formula	system	functional	remark	log10 of the rate constant of crossing the barrier in s⁻¹ (from the adsorbed state, 400 °C)	log10 of the rate constant of crossing the barrier in s⁻¹ (from the adsorbed state, 600 °C)	log10 of the rate constant of crossing the barrier in s⁻¹ (from the adsorbed state, 800 °C)	log10 of the rate constant of crossing the barrier in s⁻¹ (from the adsorbed state, 1000 °C)
stepped silicon (001)-(2×1) surface, rebonded SB edge structure, all other surface sites capped by H	reaction AsH2C(CH3)3(g) → AsHC(CH3)3* + H* (dissociative adsorption) at the two atoms of the upper terrace's last dimer (bare Si and bare Si), 4.73 nm² simulation cell	transition-state theory on r²SCAN+rVV10	this method missed its lab check on barriers	9.7	10.5	10.9	11.3